Q: What does r²SCAN give for an In atom (bonded to 5 O and 1 H; to 5 O without the defect; 1.88 Å from the defect) at an O vacancy holding one H (charge -1; as H on metal; the missing O was bonded to 3 In; nearest metals In at 1.9 Å, In at 2.0 Å, In at 2.2 Å, Zn at 3.0 Å and In at 3.1 Å) in amorphous InGaZnO4 (remark: such values missed their lab check, which had only other elements; a learned potential made the glass; it may ionize in a larger cell; metals trap two of the electrons, and in HSE06 such forms are almost never as stable as charge +1)?
A: The ¹¹⁵In nuclear quadrupole coupling constant (C_Q) is 157 MHz and the quadrupolar asymmetry is 0.58.

Q: What does r2SCAN with semicore states give for an In atom (bonded to 5 O at 2.06 to 2.19 Å) in a-InGaZnO (In:Ga:Zn = 3:1:2) (quenched sample no. 1, free of defects) (remark: such values missed their lab check, which had only other elements; a learned potential made the glass)?
A: The ¹¹⁵In nuclear quadrupole coupling constant (C_Q) is 141 MHz.